Computed values

Formula, System, Method, Remark, Result
polar orthorhombic (Pca21) Hf0.75Zr0.25O2 with Ca on 3.12% of the cation sites and compensating vacancies on 1.56% of the O sites, "stress-free, one quasi-random Hf23Zr8CaO63 cell", DFT-PBEsol, not checked against measurements, cell parameter a 5.239 Å; lattice constant b 5.029 Å; c-axis lattice constant 5.069 Å
1 Zr_Mg + 2 Li_Mg in 16-formula-unit rock-salt MgO, "lowest arrangement found, stress-free, space group Cm, pseudocubic axes a ≤ b ≤ c", DFT-PBEsol, not checked against measurements, lattice parameter along the a axis 4.227 Å; lattice parameter b 4.238 Å; c lattice parameter 4.244 Å; formula unit volume V_fu 19.01 Å³